DFT results

At the r2SCAN+rVV10 level, GaTaW8Se6S12 [P6_3/mmc] shows a shear modulus of 30 GPa and a Young's modulus of 73 GPa.
According to PBEsol, LuHf2Ta4N8 [P2/m] has a shear modulus of 163 GPa and a Young's modulus of 400 GPa.
At the r2SCAN+rVV10 level, Sr3GeI2 [C2/m] shows a shear modulus of 15 GPa and a Young's modulus of 37 GPa.
At the r2SCAN level, Li2ScO2F [P-3m1] shows a shear modulus of 62 GPa and a Young's modulus of 153 GPa.
According to r2SCAN+rVV10, Rh2SnTe [P2_1/c] has a shear modulus of 55 GPa and a Young's modulus of 146 GPa.
According to PBEsol, LiSr3VO6 [R-3c] has a shear modulus of 57 GPa and a Young's modulus of 145 GPa.
At the r2SCAN level, Sc6Ta3C6S2Br [P6_3/mmc] shows a shear modulus of 122 GPa and a Young's modulus of 295 GPa.
According to r2SCAN+rVV10, Bi10MnTe7 [C2/m] has a shear modulus of 20 GPa and a Young's modulus of 51 GPa.
At the r2SCAN level, half-Heusler NbCoSb [F-43m] shows a shear modulus of 58 GPa and a Young's modulus of 156 GPa.
At the r2SCAN level, B6Sb [R-3m] shows a shear modulus of 146 GPa and a Young's modulus of 340 GPa.
According to r2SCAN, half-Heusler TiPtGe [F-43m] has a shear modulus of 67 GPa and a Young's modulus of 178 GPa.
At the r2SCAN level, MnFe5Al2 [P-4m2] shows a shear modulus of 36 GPa and a Young's modulus of 98 GPa.
According to r2SCAN+rVV10, SrLaBiTe [P4/mmm] has a shear modulus of 27 GPa and a Young's modulus of 68 GPa.
At the r2SCAN level, LiBeAlSi3As6 [P21] shows a shear modulus of 45 GPa and a Young's modulus of 111 GPa.
At the r2SCAN level, Ba3TiS5 [I4/mcm] shows a shear modulus of 24 GPa and a Young's modulus of 61 GPa.
At the r2SCAN+D4 level, GaAlIr2Te8 [P2/m] shows a shear modulus of 27 GPa and a Young's modulus of 70 GPa.
According to r2SCAN, Mn6GeSi [P4/mmm] has a shear modulus of 93 GPa and a Young's modulus of 228 GPa.
At the r2SCAN level, Bi6MoO12 [R-3] shows a shear modulus of 28 GPa and a Young's modulus of 73 GPa.
At the r2SCAN level, Hf3GaC2 [P-3m1] shows a shear modulus of 123 GPa and a Young's modulus of 296 GPa.
According to r2SCAN+rVV10, LiTl2In3F12 [P2_1/c] has a shear modulus of 21 GPa and a Young's modulus of 52 GPa.
At the r2SCAN level, Ni6IrAl6Si2 [R-3m] shows a shear modulus of 54 GPa and a Young's modulus of 148 GPa.
At the r2SCAN level, Na3AgGeNb2TeO12 [C2] shows a shear modulus of 55 GPa and a Young's modulus of 141 GPa.
According to r2SCAN, MnFe4NSe4 [P2/c] has a shear modulus of 12 GPa and a Young's modulus of 28 GPa.
At the r2SCAN level, Na2ZnSnO4 [Pc] shows a shear modulus of 23 GPa and a Young's modulus of 63 GPa.